DFT results

compound, case, functional, remark, ΔQ in the one-dimensional configuration coordinate diagram (+2/+1) [amu^½ Å], maximum ionic displacement between the +2 and +1 charge states [Å]
monoclinic hafnium dioxide, "As replacing O, O site, CN = 3 (Hf), d_avg = 2.08 Å, M = 1 μB (q = +2), 0 μB (q = +1), metastable at q = +1", DFT-HSE06, it has rearranged away from the named sites; one charge is never the lowest (negative U), 2.22, 0.16